Simulation summary

We ran HSE06 on In6N8SnZn in #111 and found that its calculated Eg is 0.47 eV.